Computed values

Formula  Space group  System  Theory  Remark  Result
Li3VF6  C2/c  neutral V-on-Li antisite (site 5 of 5), 60-atom cell  TASK  -  M_tot per cell 16 μB; largest local spin magnetic moment μ_spin 2.640 μB
A15 Nb3Pt  Pm-3n  Y substituting for Nb, 1 in 24  HSE06 hybrid DFT  -  substitution energy 0.67 eV
Mn1 Ni4 Si6  I-42m  -  WC  doubtful: it includes the strain energy of another functional's geometry  formation energy from the elements -0.26 eV per atom
Mo4 Ta4 W3  C2/m  -  r2SCAN meta-GGA  -  formation energy from the elements -0.10 eV per atom
Al3N2P  Cm  -  evGW0@r2SCAN  -  calculated largest energy gap near the Fermi level 1.368 eV; calculated energy gap between occupied and unoccupied states 1.368 eV
ordered ScPtGa1.5Al0.5  Cm  -  HSE06 hybrid DFT  doubtful: it includes the strain energy of another functional's geometry  formation energy from the elements -1.05 eV per atom
Ga2 Pd2 Y1 Zn1 (11-20)  P-3m1  film 4.3 angstroms in thickness  DFT (PBEsol)  -  E_vac − E_F 4.44 eV
Ga4 La2 Pt1 Zn3  P-4m2  Ga_i^{0} center, 30-atom cell, μ_i = μ_i(pure element)  optPBE-vdW  doubtful: it includes the strain energy of another functional's geometry  E_f 2.02 eV